First-principles data

crystal & symmetry & case & method & remark & result \\
\hline
Na$_{2}$TaNbO$_{6}$ & No. 146 & - & DFT (PBEsol) & - & static dielectric constant κ 83.1 \\
PtAgIrAu$_{3}$ & No. 99 & - & WC & - & N(E) within ~0.4 eV of E$_{F}$ 0.697 states/eV per atom \\
(010)-oriented zinc metatitanate surface & No. 33 & 10.2 Å thick film & PBE+U & - & ionisation energy 6.58 eV \\
HfGeSi$_{4}$N$_{8}$ & No. 1 & - & DFT (PBE) & doubtful & hole effective mass (harmonic mean over directions) 1.508 m0 \\
ordered Zr$_{0.5}$Ti$_{0.5}$Si$_{2}$ & No. 12 & - & DFT (PBEsol) & - & E$_{f}$ -0.69 eV/atom \\
V$_{2}$PAsS$_{6}$ & No. 8 & - & DFT (LDA) & - & N(E) within ~0.2 eV of E$_{F}$ 0.537 states/eV per atom; spin polarisation of the electronic states near the Fermi level 98.61 %; maximum spin magnetic moment on a single atom 2.113 μ_B \\
YAlPAs & No. 25 & - & DFT (r2SCAN) & - & unit-cell parameter a 4.109 Å; b-axis lattice constant 4.184 Å; c-axis length 6.221 Å \\
CsPbBrCl$_{2}$ perovskite & No. 123 & - & DFT (PBE) & doubtful: it includes the strain energy of another functional's geometry & E$_{f}$ -1.51 eV/atom \\
SnSi4C3Ge2 & R3m & (11-20) surface, 7.0 Å film & DFT (PBE) & - & specific surface energy 0.78 J m-2 \\
(010)-oriented Al$_{6}$P$_{2}$As$_{3}$Sb surface & No. 8 & 6.1 Å thick film & PW91 & doubtful: it includes the strain energy of another functional's geometry & specific surface energy 0.73 J m-2 \\
(11$\bar{2}$0)-oriented iron palladium surface & No. 166 & 6.7 Å thick film & DFT (PBEsol) & doubtful: differences from other cells or methods may come from unequal k-meshes, smearings or other settings & maximum spin magnetic moment on a single atom 3.064 μ_B \\
rock salt hafnium(III) nitride & - & - & DFT (r2SCAN) & - & N(E) within ~0.2 eV of E$_{F}$ 0.291 states/eV per atom; ⟨v$_{F}$⟩ 11.27 10⁵ m/s \\